DD-r2SCANH gives RbLi2InBr5Cl [P1] (under 2 GPa) a calculated bandgap of 5.9 eV.

hybrid DFT (HSE06) predicts that SrMg2Bi2 [I4/mmm] (under biaxial strain of +2% in the (001) plane) has a lowest q = 0 optical phonon frequency ν_opt (minus sign if imaginary) of 40.41 cm^-1.